Computed values

crystal, symmetry, case, method, remark, result
Cs4Mg3Br4Cl6, "I4/mmm, no. 139", -, HSE06, -, calculated energy gap 4.98 eV
Li8Cu3AlSi4, "P-43m, no. 215", -, r2SCAN, -, optical transmission window width above the lowest-energy plasmon 0.22 eV; width of the hyperbolic energy window 0.00 eV; C* value in CIELAB colour space 15; L* colour parameter 63; a* -7; b* component in CIE L*a*b* color space -13
ZnSb2, "C2/c, no. 15", (111) facet, r2SCAN, -, γ_surf 0.42 J m-2
CoNi6Zn, "Fm-3m, no. 225", -, r2SCAN, -, density 9.19 g/cc; energy relative to competing phases 14 meV per atom; cohesive energy of the solid 4.30 eV atom⁻¹; density of states at the Fermi level 0.85 per eV per atom
MgAl(BO3)(CO3), "R3, no. 146", -, BSE on r2SCAN, -, linear dichroism at the B 1s absorption edge 28.50 Mb
Na2Al4O7, "P-1, no. 2", -, r2SCAN, -, E_form -2.96 eV atom⁻¹
CuZnAuSiTe4, "I-4, no. 82", -, HSE06+D3, -, E_form -0.17 eV atom⁻¹
Ba3Al2O5Te, "P2_13, no. 198", -, r2SCAN, -, density 4.69 g/cc; energy relative to competing phases 92 meV per atom; cohesive energy of the solid 5.64 eV atom⁻¹
ScCuBe4, "Cmmm, no. 65", -, PBEsol, -, calculated energy gap 0.00 eV
CuPt3O6, "C2/m, no. 12", -, r2SCAN+U, -, density 11.07 g/cc
Ni5O8, "R-3m, no. 166", temperature: 300, r2SCAN+U, without scattering by spins, "largest principal value of the r2SCAN+U BTE lattice thermal conductivity tensor at 300 K 38.60 W m-1 K-1; average lattice thermal conductivity of the isotopically pure crystal at 300 K (BTE, r2SCAN+U) 31.08 W m-1 K-1; r2SCAN+U phonon thermal conductivity in the a direction at 300 K from Boltzmann transport theory 38.60 W m-1 K-1; b-axis κL at 300 K from the phonon BTE with r2SCAN+U 38.60 W m-1 K-1; κL along c at 300 K (r2SCAN+U, phonon BTE) 12.68 W m-1 K-1"
SOF2, P21, "element: S, hole: whole", r2SCAN, -, E(first peak) − E(first inflection) 0.6 eV
V5Si3B, "P6_3/mcm, no. 193", -, r2SCAN, -, shear modulus μ 155 GPa; Young modulus 376 GPa
Zr2Al5Si, C2/m, -, r2SCAN, -, V/N 17.0 Å³/atom
Lu2CrTh3O12, "Cmme, no. 67", temperature: 300, r2SCAN, -, lattice thermal conductivity κL in the c direction at 300 K from the phonon BTE with the r2SCAN functional 2.41 W m-1 K-1
MoReO6, "Fm-3m, no. 225", (110) facet, r2SCAN+U, -, work function 7.05 eV